Computed values

orthorhombic RuSiTe₄ (Pca2₁), superlattice, 2/2 stacking; r²SCAN; average distance between Ru and its 6 nearest neighbours 2.672 angstrom